Computed values

With r²SCAN, we obtain for a H interstitial in hexagonal CaCuSb in P6$_3$/mmc an E$_{bind}$ (single H interstitial) of -0.27 eV, a relaxation volume of one H interstitial of 8.3 Å3 and a ΔM$_{tot}$ of the cell on adding one H atom of 0.00 μB.
Calculations on a H interstitial in orthorhombic Sm$_{12}$ScPd$_{11}$AgSn$_{11}$ in Amm2 with r²SCAN (remark: 4f moments left out) yield an E$_{bind}$ (single H interstitial) of 0.97 eV, a relaxation volume of one H interstitial of 0.0 Å3 and a ΔM$_{tot}$ of the cell on adding one H atom of 0.00 μB.
Calculations on a H interstitial in cubic TiAl$_7$ in Fm$\bar{3}$m with r²SCAN yield an E$_{bind}$ (single H interstitial) of -0.68 eV, a relaxation volume of one H interstitial of 4.1 Å3 and a ΔM$_{tot}$ of the cell on adding one H atom of 0.00 μB.
With r²SCAN, we obtain for a H interstitial in trigonal Na$_6$Zr$_{14}$N$_{21}$ in P$\bar{3}$ an E$_{bind}$ (single H interstitial) of 1.86 eV, a relaxation volume of one H interstitial of -0.7 Å3 and a ΔM$_{tot}$ of the cell on adding one H atom of 0.00 μB.
With r²SCAN, we obtain for interstitial H in AcPt4In in F-43m an E$_{bind}$ (single H interstitial) of -0.31 eV, a relaxation volume of one H interstitial of 5.4 Å3 and a ΔM$_{tot}$ of the cell on adding one H atom of 0.00 μB.
With r²SCAN, we obtain for a H interstitial in cubic Sr$_2$ScAsO$_6$ in Fm$\bar{3}$m an E$_{bind}$ (single H interstitial) of -2.35 eV, a relaxation volume of one H interstitial of 13.8 Å3 and a ΔM$_{tot}$ of the cell on adding one H atom of 1 μB.
Calculations on a H interstitial in monoclinic Nd$_5$Er$_9$Pt$_6$ in Cm with r²SCAN (remark: 4f moments left out) yield an E$_{bind}$ (single H interstitial) of 1.02 eV, a relaxation volume of one H interstitial of 2.2 Å3 and a ΔM$_{tot}$ of the cell on adding one H atom of -1.34 μB.
Calculations on a H interstitial in tetragonal Pr$_2$Pt$_2$In in P4/mbm with r²SCAN (remark: 4f moments left out) yield an E$_{bind}$ (single H interstitial) of 0.01 eV, a relaxation volume of one H interstitial of -0.2 Å3 and a ΔM$_{tot}$ of the cell on adding one H atom of 0.00 μB.
With r²SCAN, we obtain for a H interstitial in tetragonal CsIr$_2$Al$_9$ in I4$_1$/amd an E$_{bind}$ (single H interstitial) of -0.09 eV, a relaxation volume of one H interstitial of 5.3 Å3 and a ΔM$_{tot}$ of the cell on adding one H atom of 0.00 μB.
With r²SCAN, we obtain for interstitial H in VW2B4 in Immm (remark: in a cell of 28 atoms) an E$_{bind}$ (single H interstitial) of -1.66 eV and a relaxation volume of one H interstitial of 3.4 Å3.
With BEEF-vdW, we obtain for a H interstitial in tetragonal Rh$_3$Ga$_4$ in P4/mmm an E$_{bind}$ (single H interstitial) of -0.58 eV, a relaxation volume of one H interstitial of 1.7 Å3 and a ΔM$_{tot}$ of the cell on adding one H atom of 0.00 μB.
Calculations on a H interstitial in orthorhombic MgCd$_3$Te$_4$ in Pmn2$_1$ with r²SCAN yield an E$_{bind}$ (single H interstitial) of -1.90 eV, a relaxation volume of one H interstitial of 16.3 Å3 and a ΔM$_{tot}$ of the cell on adding one H atom of 1 μB.
Calculations on a H interstitial in tetragonal ZnAl$_2$SnP$_4$ in I$\bar{4}$ with SCAN (remark: in a cell of 16 atoms, may include the filling of a band) yield an E$_{bind}$ (single H interstitial) of -1.59 eV.
With r²SCAN, we obtain for interstitial H in SiO2 in Ibam an E$_{bind}$ (single H interstitial) of -2.46 eV, a relaxation volume of one H interstitial of 3.4 Å3 and a ΔM$_{tot}$ of the cell on adding one H atom of 1 μB.
With r²SCAN, we obtain for interstitial H in W9C4 in R32 an E$_{bind}$ (single H interstitial) of -0.24 eV, a relaxation volume of one H interstitial of 1.7 Å3 and a ΔM$_{tot}$ of the cell on adding one H atom of 0.00 μB.
With r²SCAN, we obtain for a H interstitial in orthorhombic Ti$_6$TaPd$_9$ in Fmmm an E$_{bind}$ (single H interstitial) of 0.56 eV, a relaxation volume of one H interstitial of 0.6 Å3 and a ΔM$_{tot}$ of the cell on adding one H atom of 0.00 μB.
Calculations on interstitial H in Heusler Co2ZrSn in Fm-3m with r²SCAN yield an E$_{bind}$ (single H interstitial) of -0.30 eV, a relaxation volume of one H interstitial of 4.2 Å3, a ΔM$_{tot}$ of the cell on adding one H atom of 1 μB and a drop in the cell's total magnetization with one H atom added of -1.00 μB.
Calculations on a H interstitial in tetragonal Na$_2$Pd$_9$Hg in P4/mmm with r²SCAN yield an E$_{bind}$ (single H interstitial) of 0.54 eV and a relaxation volume of one H interstitial of 2.8 Å3.
With r²SCAN, we obtain for a H interstitial in cubic Os$_2$AlSi in Fm$\bar{3}$m an E$_{bind}$ (single H interstitial) of -1.07 eV, a relaxation volume of one H interstitial of 4.0 Å3 and a ΔM$_{tot}$ of the cell on adding one H atom of 0.00 μB.
With r²SCAN, we obtain for a H interstitial in monoclinic CaSmAlGeO$_6$ in Pc (remark: 4f moments left out) an E$_{bind}$ (single H interstitial) of -3.32 eV, a relaxation volume of one H interstitial of 13.7 Å3 and a ΔM$_{tot}$ of the cell on adding one H atom of 1 μB.
Calculations on a H interstitial in orthorhombic GdMgAlO$_4$ in Pnma with r²SCAN (remark: may include the filling of a band) yield an E$_{bind}$ (single H interstitial) of -2.44 eV.
With r²SCAN, we obtain for a H interstitial in tetragonal Ni$_6$PtGe in P4/mmm (remark: in a cell of 16 atoms) an E$_{bind}$ (single H interstitial) of 0.00 eV and a relaxation volume of one H interstitial of 1.7 Å3.
Calculations on a H interstitial in cubic TiTc$_2$Si in Fm$\bar{3}$m with r²SCAN yield an E$_{bind}$ (single H interstitial) of -0.33 eV, a relaxation volume of one H interstitial of 3.3 Å3 and a ΔM$_{tot}$ of the cell on adding one H atom of 0.00 μB.
Calculations on a H interstitial in tetragonal CaGa$_4$ in I4/mmm with r²SCAN (remark: in a cell of 10 atoms) yield an E$_{bind}$ (single H interstitial) of -0.68 eV and a relaxation volume of one H interstitial of 8.4 Å3.
With r²SCAN, we obtain for a H interstitial in LuAP (LuAlO$_3$) an E$_{bind}$ (single H interstitial) of -3.53 eV, a relaxation volume of one H interstitial of 3.0 Å3 and a ΔM$_{tot}$ of the cell on adding one H atom of 1 μB.
Calculations on interstitial H in Fe3CoRh4 in P4/mmm with r²SCAN yield an E$_{bind}$ (single H interstitial) of -0.47 eV, a relaxation volume of one H interstitial of 1.9 Å3, a ΔM$_{tot}$ of the cell on adding one H atom of -0.49 μB and a drop in the cell's total magnetization with one H atom added of 0.49 μB.
With r²SCAN, we obtain for a H interstitial in rhombohedral K$_3$Pd$_8$Hg in R3m an E$_{bind}$ (single H interstitial) of 0.62 eV, a relaxation volume of one H interstitial of 6.3 Å3 and a ΔM$_{tot}$ of the cell on adding one H atom of 0.00 μB.
Calculations on a H interstitial in tetragonal Li$_2$PrBO$_4$ in I$\bar{4}$2m with r²SCAN (remark: 4f moments left out) yield an E$_{bind}$ (single H interstitial) of -2.81 eV, a relaxation volume of one H interstitial of 3.3 Å3 and a ΔM$_{tot}$ of the cell on adding one H atom of 1 μB.
With r2SCAN+rVV10, we obtain for a H interstitial in tetragonal CdSn$_4$Te$_5$ in I4/m an E$_{bind}$ (single H interstitial) of -1.17 eV, a relaxation volume of one H interstitial of 12.0 Å3 and a ΔM$_{tot}$ of the cell on adding one H atom of 0.00 μB.
With r²SCAN, we obtain for a H interstitial in tetragonal Co$_{11}$Ga in P4/mmm an E$_{bind}$ (single H interstitial) of -0.30 eV, a relaxation volume of one H interstitial of 2.0 Å3, a ΔM$_{tot}$ of the cell on adding one H atom of -0.25 μB and a drop in the cell's total magnetization with one H atom added of 0.25 μB.
With r²SCAN, we obtain for a H interstitial in orthorhombic W$_2$NiB$_2$ in Immm an E$_{bind}$ (single H interstitial) of -1.34 eV, a relaxation volume of one H interstitial of 2.7 Å3 and a ΔM$_{tot}$ of the cell on adding one H atom of 0.00 μB.
With r²SCAN, we obtain for a H interstitial in tetragonal Rh$_5$Cd$_2$SiB$_2$ in P4/mbm an E$_{bind}$ (single H interstitial) of -0.91 eV, a relaxation volume of one H interstitial of 4.0 Å3 and a ΔM$_{tot}$ of the cell on adding one H atom of 0.00 μB.